Computed values

| Compound | Space group | System | Method | Remark | ²⁵Mg isotropic hyperfine coupling constant [MHz] | b(²⁵Mg) = (A∥ − a)/2 [MHz] |
|---|---|---|---|---|---|---|
| MgO | Fm-3m | interstitial H next to interstitial H, charge +1, spin 1/2, about D2h symmetry, nucleus: Mg with 6 O at 2.03 to 2.14 Å, 2.03 Å from the atom with the most spin, mean of 4 alike | r2SCAN on HSE06 geometries | this charge is never the stable one; the isotropic part lacks core polarization | -2.22 | -0.37 |